Simulation summary

Calculations on the Pt-Pd-Ni compound PtPd3Ni4 (Cm) (FM state) with r2SCAN yield a N(E) within ~0.4 eV of E_F of 0.834 states/eV per atom, a spin polarization near the Fermi level of -61.31 % and a max. atomic spin moment m_s of 0.969 μB.

Calculations on theta-Al2O3 ([100] axis strained by +3.6%, remaining dimensions unchanged) with r2SCAN yield an average electron effective mass of 0.38 mₑ.

With r2SCAN, we obtain for the potassium gold arsenide K5AuAs2 (R-3m) a bulk modulus of 21 GPa.

With revTPSS, we obtain for PdPt2Sb2 (R-3m) (remark: doubtful: it includes the strain energy of another functional's geometry) a heat of formation of -0.36 eV per atom.

With PBEsol+DMFT, we obtain for the niobium molybdenum chromium nitride NbMo2CrN2 (P4mm) a largest screened d-shell local moment in the paramagnetic phase of 2.080 μB and an instantaneous d-shell moment (maximum over sites) of 2.659 μB.

Calculations on the Ni-Al-Cu compound NiAl2Cu3 (Pmmm) with PBEsol yield a ρ of 7.030 g/cm^3, an average nearest-neighbor distance of 2.486 Å, a lattice parameter along the a axis of 2.908 Å, a lattice parameter b of 2.929 Å, a unit-cell edge length c of 8.412 Å and a ⟨d⟩ from the Al site to its 12 NNs of 2.620 Å.

With PET-OMAD-S (machine-learned potential), we obtain for ScIn2Al2Sb5 (R3m) a C44 of 7.60 GPa, an isotropic Poisson ratio (VRH) of 0.363, an isotropic aggregate V_P of 3.663 km/s, a speed of sound (shear waves, polycrystal) of 1.697 km/s and an elastic Debye temperature θ_D of 178.7 K.

With SevenNet-l3i5 (machine-learned potential), we obtain for CoPd (Pmma) (+3% biaxial strain in the (001) plane, other dimensions held) an E(ε) − E(0) of 27.21 meV atom⁻¹ and an average in-plane stress (tensile positive) of 10.06 GPa.

With PET-OMat-S (machine-learned potential), we obtain for the Ta-Nb compound Ta5Nb4 (I4/mmm) a heat of formation of 0.00 eV per atom.

Calculations on the Pt-Fe-Co-Ni compound PtFe2CoNi (P4mm) with HSE06 yield a calculated band-gap energy of 0.00 eV.

With LDA, we obtain for SiSe2 (P63/mmc) (remark: doubtful: it includes the strain energy of another functional's geometry) a ΔE relative to I-42d of 381.9 meV atom⁻¹.

Calculations on the vanadium tin sulfide VSn2S6 (C2/m) with LDA (VWN) yield a N(E) within ~0.2 eV of E_F of 0.484 states/eV per atom, a spin polarization near the Fermi level of 74.83 % and a max. atomic spin moment m_s of 0.881 μB.